First-principles data

When WPO4 (I41/a) is calculated with DFT-PBEsol (remark: doubtful), the N(E) within ~0.4 eV of E_F is 0.551 states/eV per atom.